formula & space group & case & theory & Seebeck coefficient α with DOS-proportional scattering at an n-type doping level of 10²¹ cm⁻³ and 900 K [μV K⁻¹] & S (p-type, 10²¹ cm⁻³, 900 K, 1/τ ∝ DOS) [μV K⁻¹] \\
\hline
MgZn$_{2}$P$_{2}$ & P-3m1 & temperature: 900, bands: hse06, doping: 21 & Boltzmann transport with scattering in proportion to the density of states (r2SCAN's bands fitted to HSE06's, with spin-orbit coupling) & -57 & 80 \\